Calculated properties

PBE+D3(BJ) predicts that Li2Be2AsSb (space group P-6m2) has a V/N of 16.1 Å³/atom.
PBEsol+D3(BJ) gives copper dichloride (CuCl2) (space group Fm-3m, No. 225) a heat of formation of -0.16 eV/atom. Experiment gives CuCl2 (C2/m) a formation enthalpy of -220.1 kJ/mol (298 K).
PBEsol gives Ti2CO2 (space group I-4m2, No. 119) (+1% [100] uniaxial strain) a theoretical E_gap of 0.84 eV.
PET-MAD-S 1.6+D3(BJ) (machine-learned potential) gives Ga2TeSe (space group P-6m2, No. 187) (external pressure of 2 GPa) (remark: without LO-TO splitting) a highest Γ-point phonon frequency of 315 cm⁻¹.
PET-OMAD-S (machine-learned potential) gives ZrWTaC3 (space group P3m1, No. 156) (remark: without LO-TO splitting) a highest Γ-point phonon frequency of 699 cm⁻¹.
AM05 predicts that Mn2PdZn (space group P4/mmm, No. 123) (biaxially strained by +2.4% in the (001) plane, cell otherwise fixed) (remark: not the ground state) has a net magnetization of 1.99 Bohr magnetons per atom.
LDA predicts that MgZn2Se3 (space group P3m1, No. 156) has a frequency of the lowest Γ-point optical mode (negative values denote imaginary frequencies) of 47.24 cm⁻¹ and a mean electronic dielectric constant ε∞ of 6.504.
CHGNet 0.3.0 (machine-learned potential) predicts that MnCoNi2 (space group Pmmm, No. 47) (+0.5% [001] uniaxial strain) has an E_strained − E_unstrained of 0.150 meV per atom and a uniaxial tensile stress (negative in compression) of 0.859 GPa.
PBEsol gives AlAgO3 (space group Pm-3m, No. 221) a theoretical density of 5.032 g/cm3, an average nearest-neighbour interatomic distance of 2.124 Å, a unit cell dimension a of 3.922 Å and a ⟨d⟩ from the Al site to its 12 NNs of 2.773 Å.
PBE predicts that forsterite (dimagnesium silicate) (space group Pnma, No. 62) (external pressure of 2.5 GPa) has a theoretical E_gap of 4.79 eV. In the lab, Mg2SiO4 (forsterite, Pnma) at ambient pressure shows a band gap of 8.7 eV (300 K, normal-incidence specular reflectance).
SevenNet-l3i5 (machine-learned potential) gives FeCoSn2 (space group P21, No. 4) a frequency of the lowest Γ-point optical mode (negative values denote imaginary frequencies) of 92.84 cm⁻¹.
PBEsol predicts that GeSi2 (space group Cm, No. 8) (-2% [010] uniaxial strain) has a longest center-to-vertex distance in the Ge coordination polyhedron of 2.423 Å and a ⟨ε⊥⟩ of 0.418 %.
PBEsol predicts that Cu2NiSnS4 (space group I-4) (-1.5% biaxial strain in the (001) plane) has an out-of-plane strain ε⊥ for the (001) orientation of 2.085 %.
HSE06@PBE predicts that Bi5GaSe4Te5 (space group P3m1, No. 156) has a theoretical E_gap of 0.54 eV.
PBEsol gives hafnium titanate (HfTiO4) (space group I-4m2, No. 119) (external pressure of 10 GPa) a unit cell dimension a of 3.844 Å, a unit cell dimension c of 9.713 Å, a theoretical density of 6.721 g/cm3, an average nearest-neighbour interatomic distance of 1.948 Å, a minimum first-shell coordination distance d_min of Hf of 1.984 Å and a longest center-to-vertex distance in the Hf coordination polyhedron of 2.109 Å. In the lab, HfTiO4 (Pbcn) at ambient pressure shows a density of 7.21 g/cm³.
PET-OMat-S (machine-learned potential) gives Ni6CSi2 (space group P-62m, No. 189) a K0 of 218 GPa.